Formula & Space group & Case & Method & Remark & Initial-state Ga 2p binding-energy shift from the perfect crystal (mean over 4 atoms 2.7 Å from the defect's centre) [eV] & Initial-state Ga 2p binding-energy shift from the perfect crystal (one atom 3.6 Å from the defect's centre) [eV] & Initial-state Ga 2p binding-energy shift from the perfect crystal (one atom 4.0 Å from the defect's centre) [eV] & Initial-state Ga 2p binding-energy shift from the perfect crystal (one atom 4.1 Å from the defect's centre) [eV] \\
\hline
wurtzite GaN & P63mc & Mg on Ga's site next to interstitial Li, charge 0 & r2SCAN meta-GGA & such values missed their lab check, which had only other elements & 0.15 & 0.24 & -0.19 & -0.18 \\